Q: What does transition-state theory on ωB97M-V//r2SCAN+rVV10 give for the reaction O-H* + Hf(MeCp)2Me(OMe) → O-Hf(MeCp)2(OMe)* + CH4 (Hf(MeCp)2Me(OMe) = methoxo(methyl)bis(methylcyclopentadienyl)hafnium) at a full inhibitor layer of ethanol (bound by EtOH + OH* → C2H5O* + H2O; 5.9 per nm²), less one molecule per cell, on amorphous HfO2 with 6.7 OH per 100 Å² of surface (1.19 nm² supercell, gas pressure 10 Pa) (remark: not checked against measurements; a spectator ligand has slipped on or left its metal; one patch of a glass that a learned potential made; with estimated vibrations)?
A: The log10 of the net rate per site in s⁻¹, ignoring competing reactions (150 °C) is -22.9, the log10 of the net rate per site in s⁻¹, ignoring competing reactions (250 °C) is -19.5 and the log10 of the net rate per site in s⁻¹, ignoring competing reactions (350 °C) is -17.1.